Simulation summary

Crystal  Symmetry  Method  Result
intermetallic Sc2Ni3  Immm  DFT (r2SCAN)  absorption of a small sphere in water (400 to 700 nm) 15 μm²/μm³; absorption of a small sphere in water (700 to 1350 nm) 4.7 μm²/μm³
EuCs3Sb2O6  P-3m1  DFT (r2SCAN)  electrons per atom (filled shells, Cs 5p) 5.9; band centre from the valence band top (filled shells, Cs 5p) -7.34 eV; electrons per atom (filled shells, Eu 5d) 1.3; band centre from the valence band top (filled shells, Eu 5d) -2.83 eV; electrons per atom (filled shells, Eu 4f) 6.2; band centre from the valence band top (filled shells, Eu 4f) -0.87 eV